First-principles data

- Ga_Al defect near the Al$_2$O$_3$-on-GaN(0001) interface, 4.8 Å into the amorphous Al2O3 from interface 1, the Ga face, (0001), of GaN against Al2O3, at a site bonded to 4 O: TASK (remark: one site in one model; one charge is only metastable; the same calculation in HSE06 missed its lab check) ε(0/-1) − E$_{VBM}$, GaN 3.35 eV, ε(0/-2) − E$_{VBM}$, GaN 3.15 eV
- near-interface N vacancy in Al$_2$SiO$_5$/GaN(0001), 4.1 Å into the GaN from interface 1, the Ga face, (0001), of GaN against Al2SiO5, at a site bonded to 4 Ga: HISS (remark: one site in one model; the same calculation in HSE06 missed its lab check) ε(+3/+1) − E$_{VBM}$, GaN 0.83 eV, ε(+1/0) − E$_{VBM}$, GaN 3.49 eV, ε(0/-1) − E$_{VBM}$, GaN 3.57 eV
- O vacancy decorated with 2 H atoms in the interfacial region of HfO$_2$ on GaN(0001), 0.8 Å into the amorphous HfO2 from interface 1, the Ga face, (0001), of GaN against HfO2: TASK (remark: one site in one model; one charge is only metastable; the passivant doesn't stay bonded at the defect; includes a wider rearrangement of the stack; the same calculation in HSE06 missed its lab check) ε(+1/0) − E$_{VBM}$, GaN -0.03 eV
- nitrogen vacancy with an added chlorine atom near the interface of SiO$_2$ deposited on the polar faces of GaN, 1.3 Å into the GaN from interface 1, the Ga face, (0001), of GaN against SiO2: r2SCAN (remark: one site in one model; the same calculation in HSE06 missed its lab check) ε(+2/+1) − E$_{VBM}$, GaN 1.62 eV, ε(+1/0) − E$_{VBM}$, GaN 1.97 eV
- Ga vacancy near the interface of coherently strained Al$_{0.5}$Ga$_{0.5}$N on GaN(0001), 3.5 Å into the Al0.5Ga0.5N from interface 2, the N face, (000-1), of GaN against Al0.5Ga0.5N, at a site bonded to 4 N: TASK (remark: one site in one model; the same calculation in HSE06 missed its lab check) ε(0/-1) − E$_{VBM}$, GaN 0.67 eV, ε(-1/-2) − E$_{VBM}$, GaN 1.14 eV, ε(-2/-3) − E$_{VBM}$, GaN 1.49 eV
- V_Ga-H complex near the interface of coherently strained Al$_{0.25}$Ga$_{0.75}$N on GaN(0001), 4.2 Å into the Al0.25Ga0.75N from interface 1, the Ga face, (0001), of GaN against Al0.25Ga0.75N: TASK (remark: one site in one model; a broken-symmetry spin state; the same calculation in HSE06 missed its lab check) ε(+1/0) − E$_{VBM}$, GaN 0.06 eV
- near-interface N vacancy in Si$_3$N$_4$/GaN(1-100), 5.2 Å into the amorphous Si3N4 from interface 2, at a site bonded to 3 Si: HISS (remark: one site in one model; its rebonding leaves an atom further out short of a bond; the same calculation in HSE06 missed its lab check) ε(+3/+1) − E$_{VBM}$, GaN 3.03 eV